Simulation summary

Ag2MgSiTe4 in I-4, carriers: holes; DFT-HSE06; smallest principal hole effective mass (HSE06) 0.48 mₑ; m_h* in the heaviest direction (HSE06) 0.70 mₑ; assured DOS mass m_d* for holes from HSE06 0.60 mₑ; valence-band N_v*K* at the HSE06 level 1.0; assured valence-band Fermi surface complexity factor N_v*K* from HSE06 1.0; minimum vertical separation between the two highest valence bands near the VBM (HSE06) 0.04 eV